First-principles data

* gaseous Ti(OMe)3(OSiMe3), name: trimethoxo(trimethylsiloxo)titanium: ωB97M-V without VV10//ωB97X-D3(BJ) (remark: not checked against measurements) mean static electronic polarizability 23.2 Å³
* gaseous Pt(MeCp)Me2(NH2), name: amidodimethyl(methylcyclopentadienyl)platinum: ωB97M-V without VV10//ωB97X-D3(BJ) (remark: not checked against measurements) mean static electronic polarizability 21.3 Å³